Computed values

When an O atom (bonded to 3 Ga at 1.86 to 1.95 Å) in amorphous InGaO_x (In/Ga = 1/2) (defect-free, melt-quenched sample 6) is calculated with r2SCAN with semicore states (remark: such values missed their lab check; a learned potential made the glass), the quadrupole coupling C_Q of ¹⁷O is 5.91 MHz.
When MoO2Br2 on the Si-terminated (112) surface of tetragonal MoSi2 bearing 4.0 N(CH3)2 species per nm² (simulation cell of 1.24 nm² in the surface plane) is calculated with rev-vdW-DF2 (remark: this method missed its lab check on clean surfaces; the surface itself rearranges; an adsorbed state may be short-lived), the change in adsorption energy from the clean surface (positive if weaker) is 0.48 eV.
We ran HSE06 on r2SCAN geometries on an O atom (bonded to 4 In; 3.75 Å from the defect) at two interstitial H from a split H2 (charge 0; as one H on metal and a hydroxyl; the metals nearest to either H are In at 1.7 Å, Ga at 2.5 Å, In at 2.7 Å, In at 2.8 Å and In at 3.0 Å) in amorphous In-Ga oxide (In:Ga = 2:1) (remark: such values missed their lab check; a learned potential made the glass) and found that its quadrupole coupling C_Q of ¹⁷O is -2.98 MHz.
When an Os_Al center in wurtzite aluminium nitride in No. 186 (charge +3, spin 1, about C3v symmetry, nucleus: N with 1 Os at 1.90 Å and 3 Al at 2.01 Å, 1.9 Å from the atom with the most spin) is calculated with PBEsol on HSE06 geometries, the isotropic ¹⁴N hyperfine coupling a is 0.03 MHz, the axial ¹⁴N hyperfine coupling b (A∥ = a + 2b) is -2.50 MHz, the quadrupole coupling eQVzz/h of ¹⁴N is 1.75 MHz and the net spin on the atom (in its Voronoi cell) is 0.187 electrons.
When La_Ta in an amorphous-SiO2 stack between TaN(001) electrodes carrying 4.0×10¹⁴ additional O per cm² (at interface 1 in the electrode's terminating plane, bound to 5 N + 1 O, defect density 8.0×10¹³ per cm²) is calculated with GGA-PBEsol (remark: one site in one model; includes another atom's leaving its site), the Bader charge of the La atom is 1.88 e.
We ran HISS on Cu on Cd's site in zinc-blende CdTe in F-43m (net spin 1 μB at charge 0 and 0 μB at charge -1) (remark: such barriers missed their lab check, and real ones can be far lower) and found that its classical capture barrier from the configuration-coordinate curves (electron capture at charge 0) is 2.40 eV.
We ran transition-state theory on HSE06-D3(BJ)//r2SCAN+rVV10 on the reaction O-H* + AsCl3 → O-AsCl2* + HCl (first ligand exchange) on α-Al2O3(0001) hydroxylated to 15.3 bridging OH/nm² (periodic cell with a 1.37 nm² cross section) (remark: r2SCAN+rVV10 missed its lab check on barriers) and found that its log10 of the rate of crossing the barrier in s⁻¹ (from the gas at 1 Torr, per free site, 400 °C) is 4.3, its log10 of the rate constant of crossing the barrier in s⁻¹ (from the adsorbed state, 100 °C) is 6.8, its log10 of the rate constant of crossing the barrier in s⁻¹ (from the adsorbed state, 200 °C) is 7.9, its log10 of the rate constant of crossing the barrier in s⁻¹ (from the adsorbed state, 300 °C) is 8.6 and its log10 of the rate constant of crossing the barrier in s⁻¹ (from the adsorbed state, 400 °C) is 9.1.
We ran rev-vdW-DF2 on the reaction Ru(CH2CHCHCH2)(PhEt)* → Ru(PhEt)* + CH2CHCHCH2* on Ru(10-15) precovered with 5.9 O per nm² (1.69 nm² cell, PhEt: ethylbenzene) (remark: the layer rearranges into a higher form than its reference, and a lower one may exist; the search may have missed a lower arrangement of the layer) and found that its Ru-C distance in the transition state (breaking bond) is 2.79 Å, its magnitude of the transition state's imaginary frequency (rigid slab) is 21 cm-1, its net Bader charge on the adsorbate in the transition state is -0.11 e and its zero-point correction to the forward barrier is 0.00 eV.